First-principles data

Task: estimate the r²SCAN result for trigonal Hf1 N3 Ti1 Zr1 in No. 156.
Answer: electronic DOS in a window of about ±0.2 eV centered on the Fermi energy 0.346 states/eV per atom, direction-averaged ω<sub>p</sub> 6.890 eV, in-plane Drude plasma frequency 6.920 eV, Drude plasma energy ħω_p along the c axis 6.829 eV, direction-averaged ρλ 8.222 10⁻¹⁶ Ω m² and ab-plane ρ × λ 7.803 10⁻¹⁶ Ω m²

Q: What does GGA-PBEsol give for Ag2HgBr2I2 in P1 (remark: doubtful)?
A: The average electronic part of the relative permittivity is 5.502 and the directionally averaged long-wavelength refractive index is 2.345.

Task: estimate the r2SCAN+SOC result for Ag2SnCl6 in R-3.
Answer: average electron effective mass 0.78 m_e

Q: What does GGA-PBEsol give for trigonal Cr1 Ni9 W2 in No. 164?
A: The calculated band gap is 0.0 eV.

Task: estimate the GGA-PBEsol result for tetragonal Ca1 Co1 Ge2 Mn1 in No. 119 (+0.5% equibiaxial strain in (001)).
Answer: lowest optical phonon frequency at Γ (imaginary shown as negative) 116.6 cm-1

Task: estimate the MACE-MPA-0 (machine-learned potential) result for rhombohedral Cd2 Hf1 O6 Sn1 in No. 146 (+3% equibiaxial strain in (0001)).
Answer: volume 13 Å³/atom

Task: estimate the TPSS result for orthorhombic Au1 Sb1 Sr2 in No. 38.
Answer: volume 32 Å³/atom

Task: estimate the HSE result for hexagonal P1 Pd1 Sr1 in No. 194.
Answer: calculated band gap 0.0 eV

Q: What does PET-MAD-S 1.6 (machine-learned potential) give for trigonal ordered Al<sub>0.25</sub>Ga<sub>0.75</sub>P<sub>0.5</sub>As<sub>0.5</sub> in No. 156 (at 4 GPa)?
A: The lowest optical phonon frequency at Γ (imaginary shown as negative) is 56.46 cm-1.

Task: estimate the r²SCAN result for CaMg2VO4 in Cmmm (remark: not the ground state).
Answer: ΔH<sub>f</sub> -2.7 eV atom⁻¹

Q: What does GGA-PBEsol give for BaSr3Mg2As4 in Cm (+0.75% uniaxial strain along [001])?
A: The calculated band gap is 1.0 eV.

Task: estimate the mBEEF result for orthorhombic Cu1 Ni1 Ta1 W1 in No. 47.
Answer: electronic DOS in a window of about ±0.2 eV centered on the Fermi energy 0.721 states/eV per atom and mean magnitude of the group velocity on the Fermi surface 4.048 10⁵ m/s

Task: estimate the r2SCAN+rVV10 result for trigonal Pt1 Se3 Te1 Zr1 in No. 156 (lattice fixed to that of HfZrSe<sub>3</sub>Te).
Answer: lowest optical phonon frequency at Γ (imaginary shown as negative) 14.95 cm-1

Task: estimate the r²SCAN result for Cu2InAlSe4 in I-4 (remark: without LO-TO splitting).
Answer: highest-frequency Γ mode without LO–TO splitting 343 cm-1

Task: estimate the r²SCAN result for BaPtTe in P63/mmc.
Answer: lattice constant a 4.666 Å, unit-cell edge length c 9.290 Å, volumetric mass density 8.723 g/cc and average nearest-neighbour interatomic distance 2.981 Å

Q: What does r2SCAN+SOC give for rhombohedral ordered In<sub>0.75</sub>Ga<sub>0.25</sub>P<sub>0.75</sub>Sb<sub>0.25</sub> in No. 160 (under uniaxial strain of +3% in the [1-100] direction, other dimensions fixed)?
A: The strain-induced change in total energy is 8.371 meV per atom and the uniaxial tensile stress (negative in compression) is 3.311 GPa.

Q: What does r²SCAN give for tetragonal Au1 Ba1 Mg1 in No. 129?
A: The volume is 31 Å³/atom.

Q: What does HSE12s give for MgSnTe2 in R-3m (at 1.5 GPa)?
A: The volume is 28 Å³/atom.

Q: What does r2SCAN+rVV10 give for triclinic ordered Zn<sub>0.5</sub>Hg<sub>0.5</sub>InF<sub>5</sub> in No. 2?
A: The calculated band gap is 2.7 eV.

Q: What does MACE-MPA-0 (machine-learned potential) give for Cu2HgSnSeTe3 in Cm (remark: without LO-TO splitting)?
A: The highest-frequency Γ mode without LO–TO splitting is 181 cm-1.

Task: estimate the GGA-PBEsol result for ZnCd4SeTe4 in Imm2.
Answer: volume 32 Å³/atom

Task: estimate the PBEsol+U result for orthorhombic Nd1 Pt3 Rh2 in No. 65.
Answer: near-E<sub>F</sub> spin polarization 2.01 % and largest on-site spin moment 3.018 μ_B

Task: estimate the SevenNet-0 (machine-learned potential) result for ThCr2Si2-type SrCo<sub>2</sub>Si<sub>2</sub> in No. 139.
Answer: lowest optical phonon frequency at Γ (imaginary shown as negative) 122.2 cm-1

Q: What does MACE-MPA-0 (machine-learned potential) give for orthorhombic ordered Cd<sub>0.5</sub>Zn<sub>0.5</sub>S<sub>0.75</sub>Se<sub>0.25</sub> in No. 35 (uniaxial strain ε = +1.2% along [010])?
A: The strain-induced change in total energy is 0.631 meV per atom and the uniaxial tensile stress (negative in compression) is 0.702 GPa.

Task: estimate the r²SCAN result for Hf2GeN4 in I-42d (-1.2% uniaxial strain along [001]).
Answer: lowest optical phonon frequency at Γ (imaginary shown as negative) 81.96 cm-1, average electronic part of the relative permittivity 6.898, directionally averaged long-wavelength refractive index 2.626 and birefringence (n<sub>e</sub> − n<sub>o</sub>) 0.086

Task: estimate the HISS result for tetragonal Co1 Cu2 I4 in No. 121.
Answer: magnetic moment per atom 0.0 μB/atom

Q: What does GGA-PBEsol give for rhombohedral ordered ZnSe<sub>0.25</sub>Te<sub>0.75</sub> in No. 166 (lattice fixed to that of Sn<sub>4</sub>SeTe<sub>3</sub>)?
A: The lowest optical phonon frequency at Γ (imaginary shown as negative) is -88.26 cm-1.

Task: estimate the r²SCAN result for trigonal B1 Ga2 P3 in No. 156 (-2.25% equibiaxial strain in (0001)).
Answer: (0001) out-of-plane strain 0.860 %

Task: estimate the r²SCAN result for CsAgTe in P-6m2.
Answer: ΔH<sub>f</sub> -0.8 eV atom⁻¹

Task: estimate the r2SCAN+D3(BJ)-ATM result for SrAg2GaSi in I4mm.
Answer: calculated band gap 0.0 eV

Q: What does PBEsol0 give for monoclinic Be1 Mg3 S3 Se1 in No. 8?
A: The calculated band gap is 4.5 eV.

Task: estimate the PET-OMat-S (machine-learned potential) result for cubic Al4 Nb1 Zr1 in No. 216 ((001) biaxial strain, ε<sub>∥</sub> = +1%, ε<sub>⊥</sub> = 0).
Answer: lowest optical phonon frequency at Γ (imaginary shown as negative) 126.0 cm-1